Formula & Symmetry & Case & Method & Remark & Result \\
\hline
InGaO₂ & Pna2₁, no. 33 & - & rev-vdW-DF2 & - & formation energy from the elements -1.48 eV atom⁻¹ \\
HfSn₂SiO₈ & Cmmm, no. 65 & - & MACE-MPA-0 (machine-learned potential) & without LO-TO splitting & highest phonon wavenumber at q = 0 (without LO–TO splitting) 786 1/cm \\
6H-zinc sulfide & - & started as P63mc (form 1) & GGA-PBE & - & relative energy vs. the wurtzite polymorph -2.01 meV per atom \\
HfZrN₂ & P4/nmm, no. 129 & +2% biaxial strain in the (001) plane & SevenNet-0 (machine-learned potential) & - & ΔE vs. the undeformed cell 13.27 meV per atom; mean biaxial stress (tension positive) 8.729 GPa \\
Na₄ReN₂S & P4/mmm, no. 123 & - & r²SCAN & - & mean density of states in a window of roughly ±0.2 eV centred on E_F 0.175 states/eV per atom \\
WS₂ (tungsten disulfide) & - & two-dimensional (2D) nanosheet & Stillinger-Weber (force field) & - & lowest optical-branch frequency at the BZ center (negative for an imaginary mode) 276.9 1/cm \\
Sc2BiFeO6 & Cm & - & GGA-PBE & - & net magnetic moment μ 0.50 μ_B/atom \\
Sc₂AlGaO₆ & R3, no. 146 & -1.2% biaxial strain in the (0001) plane & HSE & - & calculated E_gap 6.82 eV \\